Simulation summary

[r2SCAN, averaged at 300 K] tetragonal GeO₂: mean hole effective mass m_h* = 1.39 m_0